crystal; symmetry; system; method; remark; result
Cs2MgCoAg2S4; C222; -; SevenNet-0+D3(BJ) (machine-learned potential); -; "shear modulus (Hill average) 10.54 GPa; Young's modulus (Hill average) 27.44 GPa; Poisson's ratio (Hill average) 0.302; longitudinal speed of sound in a polycrystal 2.840 km/s; transverse speed of sound in a polycrystal 1.514 km/s; elastic Debye temperature 172.2 K"
ordered InAs0.875Sb0.125; #115; -; PET-OMAD-S (machine-learned potential); -; "shear modulus (Hill average) 24.50 GPa; Young's modulus (Hill average) 63.31 GPa; elastic constant C11 88.66 GPa; elastic constant C12 23.12 GPa; elastic constant C13 40.22 GPa; elastic constant C33 71.77 GPa"
Ca1 Ga2 La2 Ni4; #12; -; MACE-MPA-0 (machine-learned potential); -; "shear modulus (Hill average) 21.18 GPa; Young's modulus (Hill average) 57.54 GPa; Poisson's ratio (Hill average) 0.358; longitudinal speed of sound in a polycrystal 3.844 km/s; transverse speed of sound in a polycrystal 1.806 km/s; elastic Debye temperature 224.2 K"
Ca4 Pb2 Zn1; #166; lattice fixed to that of Ca4HgPb2; PBEsol; -; "shear modulus (Hill average) 22.66 GPa; Young's modulus (Hill average) 54.54 GPa; elastic constant C11 61.95 GPa; elastic constant C12 15.97 GPa; elastic constant C13 14.81 GPa; elastic constant C33 60.96 GPa"
Hf2Ti2BiSb; I4mm; -; SevenNet-0 (machine-learned potential); -; "shear modulus (Hill average) 19.15 GPa; Young's modulus (Hill average) 54.39 GPa; elastic constant C11 109.5 GPa; elastic constant C12 104.0 GPa; elastic constant C13 113.6 GPa; elastic constant C33 200.4 GPa"
Ge1 Ni1 Ti1; #189; -; PET-OMat-S (machine-learned potential); -; "shear modulus (Hill average) 70.51 GPa; Young's modulus (Hill average) 183.4 GPa; elastic constant C11 235.7 GPa; elastic constant C12 101.6 GPa; elastic constant C13 124.4 GPa; elastic constant C33 204.9 GPa"
As1 Ca1 Cu1; #109; -; PET-MAD-S 1.6 (machine-learned potential); -; "shear modulus (Hill average) 35.62 GPa; Young's modulus (Hill average) 89.99 GPa; energy relative to the P63/mmc structure 62.38 meV/atom; Poisson's ratio (Hill average) 0.263; longitudinal speed of sound in a polycrystal 4.760 km/s; transverse speed of sound in a polycrystal 2.699 km/s"
Ni3CuAl2; P3m1; -; EAM (force field); doubtful: it relaxed to a cell whose proportions differ from the given one's by over 8%; "shear modulus (Hill average) 29.38 GPa; Young's modulus (Hill average) 76.54 GPa; elastic constant C11 117.8 GPa; elastic constant C12 44.80 GPa; elastic constant C13 31.40 GPa; elastic constant C33 130.3 GPa"
ZrScRu7; Cm; -; SevenNet-l3i5 (machine-learned potential); -; "shear modulus (Hill average) 34.19 GPa; Young's modulus (Hill average) 96.80 GPa; Poisson's ratio (Hill average) 0.415; longitudinal speed of sound in a polycrystal 4.931 km/s; transverse speed of sound in a polycrystal 1.874 km/s; elastic Debye temperature 251.3 K"
Ga3Al2P4Bi; R3m; -; PET-MAD-S 1.6 (machine-learned potential); -; "shear modulus (Hill average) 37.89 GPa; Young's modulus (Hill average) 95.98 GPa; elastic constant C11 122.2 GPa; elastic constant C12 43.05 GPa; elastic constant C13 37.33 GPa; elastic constant C33 136.8 GPa"
Cu4 Ru1 Zn2; #160; -; PET-OMat-S (machine-learned potential); -; "shear modulus (Hill average) 46.36 GPa; Young's modulus (Hill average) 124.7 GPa; elastic constant C11 224.4 GPa; elastic constant C12 107.4 GPa; elastic constant C13 85.04 GPa; elastic constant C33 209.0 GPa"
Fe6PtNi2; P-3m1; -; EAM (force field); -; "shear modulus (Hill average) 38.83 GPa; Young's modulus (Hill average) 106.8 GPa; elastic constant C11 237.4 GPa; elastic constant C12 111.7 GPa; elastic constant C13 78.22 GPa; elastic constant C33 264.7 GPa"